{"compound": "zinc-blende SiC(111) with CN bound to its C face (strain +2.5%)", "method": "Our DFT code (LDA)", "grafting energy [eV per site]": 0.649, "IP [eV]": 11.3, "E_vac − E_CBM [eV]": 10.1}
{"compound": "CH3 bound to the +3%-strained (111) surface of silicon", "method": "Our DFT code (LDA)", "grafting energy [eV per site]": 0.283}
{"compound": "2:1 NC:As mixed monolayer on the carbon face of cubic (3C) SiC(111) strained by −3%", "method": "DFT (PBEsol)", "grafting energy [eV per site]": 0.816}
{"compound": "⅔ F + ⅓ H on Si(111) at +1% strain", "method": "DFT (PBEsol)", "grafting energy [eV per site]": -0.548}
{"compound": "⅔ H + ⅓ SH on the Si face of 3C-SiC(111) at −2% strain", "method": "VASP (PBE)", "grafting energy [eV per site]": -0.0914}
{"compound": "strained Ge(111) (+0.5%) functionalized with ⅔ monolayer of H and ⅓ monolayer of Sb", "method": "VASP (PBE)", "grafting energy [eV per site]": -0.182}
{"compound": "(111) face of germanium with arsenic, CN and phosphorus each on a third of the surface sites", "method": "DFT (PBEsol)", "grafting energy [eV per site]": 0.278}
{"compound": "Si(111) with mixed F/H/OLi termination (1/3 ML each) under −3% strain", "method": "Our DFT code (LDA)", "grafting energy [eV per site]": -0.898, "IP [eV]": 3.37}
{"compound": "2:1 CN:Br mixed monolayer on the silicon face of cubic (3C) SiC(111) strained by −2.3%", "method": "DFT (PBEsol)", "grafting energy [eV per site]": 0.187}
{"compound": "CH3/SiH3-functionalized Si(111) surface (coverages of ⅔ and ⅓, respectively) at a strain of −1.6%", "method": "Our DFT code (LDA)", "grafting energy [eV per site]": 0.137, "IP [eV]": 4.18}
{"compound": "⅔ H + ⅓ SH on Si(111) at −2% strain", "method": "VASP (PBE)", "grafting energy [eV per site]": -0.125, "IP [eV]": 4.66, "E_vac − E_CBM [eV]": 4.30}
{"compound": "Si(111) with mixed Cl/H/SiH3 termination (1/3 ML each) under +1% strain", "method": "Our DFT code (LDA)", "grafting energy [eV per site]": -0.316, "IP [eV]": 5.07, "E_vac − E_CBM [eV]": 4.67}
{"compound": "⅔ CN + ⅓ CH3 on the C face of 3C-SiC(111) at −1% strain", "method": "VASP (PBE)", "grafting energy [eV per site]": 1.02, "IP [eV]": 9.42, "E_vac − E_CBM [eV]": 8.14}
{"compound": "diamond (111) with mixed Cl/F/H termination (1/3 ML each) under −2% strain", "method": "DFT (PBEsol)", "grafting energy [eV per site]": 0.919}
{"compound": "NH2/CN-functionalized Ge(111) surface (coverages of ⅔ and ⅓, respectively) at a strain of +1%", "method": "DFT (PBEsol)", "grafting energy [eV per site]": 0.111}
{"compound": "(111)-oriented silicon with a mixed monolayer (⅓ CF3, ⅔ P) under an applied strain of +3%", "method": "VASP (PBE)", "grafting energy [eV per site]": 0.378, "IP [eV]": 6.01, "E_vac − E_CBM [eV]": 5.63}